Simulation summary

compound & case & theory & remark & Zn 2p3/2 CLS relative to the substrate component [eV] & ΔBE_initial(Zn 2p3/2) vs. substrate peak [eV] \\
\hline
hydroxylated wurtzite ZnO(0001), with 5.6 bridging OH per nm² & surface Zn atom (bonded to 3 O, and to O of the adsorbate; 1.2 Å below the adsorbate-free surface's top heavy atom) beside the adsorbed product of the step O-InMe(dmp)* + H2O → O-In(OH)(dmp)* + CH4 (earlier: InMe2(dmp) binds at O-H and loses Me as CH4; dmp = 3-dimethylaminopropyl), coverage 0.92 per nm² & r²SCAN ΔSCF on r²SCAN+rVV10 geometries & its lab check passed, but had no case like this; the slab has an unscreened polarization field; the slab's own field lowers the top's lines by roughly 0.2 eV against the substrate's; the product may have lower forms & 0.06 & -0.20 \\